Calculated properties

one Au atom on free-standing monolayer 1H-MoS2 with two neighbouring S vacancies in the upper face | HSE06+rVV10 on r²SCAN+rVV10 geometries (remark: not checked against measurements) | barrier to pass through the sheet from where it lands (from above) 5.16 eV | barrier to pass through the sheet from where it lands (from below) 2.94 eV
oxidation of the Si–Ge linkage in the SiGe model compound Si(GeH₃)(OH)₂–GeH₃ with AcOOH in H2O, 3 extra explicit H2O, [etchant] = 1 M, multistep oxidation pathway | ωB97M-V/SMD//B3LYP-D4 (remark: this method missed its lab check; ωB97M-V's barriers for Ge and SiGe are far above those from measured etch rates) | gas-phase electronic part of the Gibbs energy barrier at 25 °C 24.3 kJ/mol | continuum solvation part of the Gibbs energy barrier at 25 °C -11.8 kJ/mol | zero-point part of the Gibbs energy barrier at 25 °C 0.9 kJ/mol | thermal enthalpy part of the Gibbs energy barrier at 25 °C -4.0 kJ/mol | entropic (-TΔS) part of the Gibbs energy barrier at 25 °C 64.1 kJ/mol
gaseous Sn(CH2SiMe3)Cl3, name: trichloro(trimethylsilylmethyl)tin | r²SCAN-D4//ωB97X-D3(BJ) (remark: not checked against measurements; the ion is at best metastable) | adiabatic ionization energy 9.26 eV
diamond cubic Si in Fd3̄m, Sn(Si)-Siᵢ associate, q = +2, C2v | HSE06 at r²SCAN's lattice | mean distance from Si to 4 Si neighbours (for the defect's Si, 64-site cell, one k-point) 2.477 Å
gaseous nPrNH2⁺, doublet, cation of: propylamine | ωB97X-D3(BJ) | highest Hirshfeld spin population on one CH2 group 0.14 | Hirshfeld spin population on the NH2 group 0.69
zinc indium gallium oxide ZnInGaO₄ in R3m, point defect Mg(Ga), each chemical potential set to the energy per atom of the pure element | rev-vdW-DF2 with HSE06 band edges (remark: not checked against measurements) | formation energy with Fermi level in mid gap -0.35 eV | most stable charge with Fermi level in mid gap -1 e
a-InGaZnO (In:Ga:Zn = 2:1:2), O atom (bonded to 1 In and 2 Zn at 1.87 to 2.09 Å), non-defective cell, melt-quench realization 4 | r2SCAN (remark: such values missed their lab check; a learned potential made the glass) | quadrupole coupling C_Q of ¹⁷O 4.68 MHz | field-gradient asymmetry η 0.50
amorphous HfO₂ surface at a coverage of 6.7 OH per nm², C atom (bonded to H and 2 O) of intact adsorbed HCOOH, 0.84 nm⁻² coverage | r²SCAN ΔSCF on r²SCAN+rVV10 geometries (remark: not checked against measurements; one small patch, and a learned potential made the glass; at best metastable, as a reacted form is lower; less sure, as electrons probably drifted into a level that the hole pulls down) | core-level C 1s binding-energy shift (relative to C bonded to H and 2 O in gaseous HCOOH) -2.06 eV | final-state (screening) part of the C 1s shift (relative to C bonded to H and 2 O in gaseous HCOOH) -2.40 eV
Si₂H₆ on the bare cobalt (0001) surface, undissociated, 1.19 molecules/nm² | r²SCAN+rVV10 (remark: partly dissociated, with a bond stretched by over 18%; at best metastable, as a reacted form is lower in r2SCAN+rVV10) | work function change on adsorption -0.70 eV | magnitude of the adsorbate's Hirshfeld spin moment 0.14 μB
gaseous ZnEt(NHMe), name: ethyl(methylamido)zinc | ωB97M-V without VV10//ωB97X-D3(BJ) (remark: not checked against measurements) | mean static electronic polarizability 11.0 Å³
FeH₂⁻ + CO⁺ ion-pair channel of gas-phase FeH₂(CO) under electron impact | PBE0-D3(BJ)//ωB97X-D3(BJ) (remark: not checked against measurements; a ground state's spin is unsure) | thermochemical threshold energy at 0 K 13.54 eV
Br⁺ fragment ion production via e⁻ + YBr₂(NH₂) → YBr(NH₂) + Br⁺ + 2e⁻ in the gas phase | B2GP-PLYP-D3(BJ)//ωB97X-D3(BJ) (remark: not checked against measurements) | thermochemical threshold energy at 0 K 16.40 eV
reaction Ru(CH3C(CH)CHC(CH2)CH3)(dmpd)* → Ru(dmpd)* + CH3C(CH)CHC(CH2)CH3* on Ru(10-15), dmpd: 2,4-dimethylpentadienyl | rev-vdW-DF2 (remark: this method puts whole depositions too far uphill) | reaction energy (each species adsorbed separately) -0.47 eV
CSi in F4̄3m, O_C substitutional defect at a 30° Shockley partial with Si core, Burgers vector 1/6⟨112⟩, line along ⟨110⟩, glide plane (111), core structure: glide set, with its core atoms paired along the line, one defect per 12.3 Å of line | r2SCAN (remark: this method missed its lab check in Si) | binding energy to the dislocation (positive if they attract, Fermi level 0.49 eV above the valence band) 0.44 eV | binding energy to the dislocation (positive if they attract, Fermi level 1.72 eV above the valence band) 1.11 eV
Cl substituting for Si at the coincidence interface of B20 CoSi(001) with Ta-terminated WC-type TaN(0001), Si replaced by a solute atom 0.7 Å from the interface, coverage one solute per 1.54 nm², 8 and 21 surface cells matched, relative rotation 0°, TaN strained -0.5% and -1.5% | r2SCAN (remark: not checked against measurements; an idealized interface, with no sites tried inside the TaN; the host has moments that may be an artifact; the interface was relaxed in a higher electronic state) | segregation energy from a substitutional site in bulk CoSi (negative if bound) -2.03 eV
amorphous In-Ga-Zn oxide (In:Ga:Zn = 4:2:3), Zn atom (bonded to 4 O; 3.29 Å from the defect) at an O vacancy (charge 0; the missing O was bonded to 1 In and 2 Ga; nearest metals Ga at 1.5 Å, In at 1.7 Å, Ga at 2.9 Å, In at 3.0 Å and Zn at 3.2 Å) | r2SCAN (remark: such values missed their lab check; a learned potential made the glass) | quadrupole coupling C_Q of ⁶⁷Zn -29.1 MHz | field-gradient asymmetry η 0.73
alpha-Al₂O₃ in R3̄c, point defect Wᵢ, charge 0, atom: Al with 6 O at 1.82 to 2.04 Å, 4.7 Å from the defect | r²SCAN ΔSCF (remark: such values missed their lab check, which had only other elements) | core-level Al 2p binding-energy shift (relative to the perfect crystal) 0.35 eV | initial-state part of the Al 2p shift (relative to the perfect crystal) 0.38 eV | final-state (screening) part of the Al 2p shift (relative to the perfect crystal) -0.03 eV
cyclo[CH(SiH)CHCHCHCH] adsorbed on Co/Si-terminated CoSi(100) | r²SCAN+rVV10//rev-vdW-DF2 (remark: the same calculation in rev-vdW-DF2 missed its lab check; the slab's lower magnetic state isn't used) | formation energy (against SiH4(g), CH4(g) and H2(g)) 4.45 eV
gaseous Ta(SH)3, name: tris(sulfanyl)tantalum | binary-encounter-Bethe (BEB) theory on Hartree-Fock orbitals with an ωB97M-V threshold (remark: not checked against measurements; Hartree-Fock's electronic state may differ from DFT's; a ground state's spin is unsure) | electron-impact ionization rate coefficient (Maxwellian electrons, kT = 2 eV) 8.9e-16 m³/s | electron-impact ionization rate coefficient (Maxwellian electrons, kT = 3 eV) 5.6e-15 m³/s | electron-impact ionization rate coefficient (Maxwellian electrons, kT = 5 eV) 3.1e-14 m³/s | electron-impact ionization rate coefficient (Maxwellian electrons, kT = 10 eV) 1.4e-13 m³/s
gas-phase dissociation GeMe(SiH3)⁻ → GeMe⁻ + SiH3 | ωB97M-V//ωB97X-D3(BJ) (remark: not checked against measurements) | dissociation energy at 0 K 2.94 eV
single Rh atom on freestanding 1H-phase TaS₂ monolayer with two S vacancies on opposite faces at nearest sites | r²SCAN+rVV10 on rev-vdW-DF2 geometries (remark: this method missed its lab check; noisy, as this method makes the sheet falsely magnetic) | binding energy (at its deepest site, against the free atom, positive if bound) 6.70 eV | energy relative to the free atom (at the transition state for passing through) -5.02 eV | energy relative to an adatom on the pristine sheet (at its deepest site) -2.73 eV | energy relative to an adatom on the pristine sheet (at the transition state for passing through) -1.05 eV
conversion of adsorbed C₂H₅ and adsorbed oxygen into adsorbed C₂H₄ and adsorbed OH on Mo(111) | harmonic transition-state theory on RPBE//rev-vdW-DF2 | log10 of the forward rate constant in s⁻¹ (200 °C, per site at unit coverages) 5.1 | log10 of the forward rate constant in s⁻¹ (300 °C, per site at unit coverages) 6.4 | log10 of the forward rate constant in s⁻¹ (400 °C, per site at unit coverages) 7.4 | log10 of the backward rate constant in s⁻¹ (300 °C, per site at unit coverages) 7.4
wurtzite GaN in P63mc, Mn on Ga's site, neutral, 4 unpaired electrons | r2SCAN | distance from Mn to N (the 2 nearest N) 1.97 Å | stretching force constant between Mn and N (the 2 nearest N) 5.7 eV/Å² | distance from Mn to N (the 3rd to 4th nearest N) 1.98 Å | stretching force constant between Mn and N (the 3rd to 4th nearest N) 5.0 eV/Å²
the reaction Ni(iPr-dad)2* + O* → Ni(CH3CH(CH3)NCHCHNC(CH3)CH3)(iPr-dad)* + OH* on Ni(111), iPr-dad: 1,4-diisopropyl-1,4-diazabutadiene | optB88-vdW//rev-vdW-DF2 (remark: this method puts whole depositions too far uphill) | reaction energy (each species adsorbed separately) -1.06 eV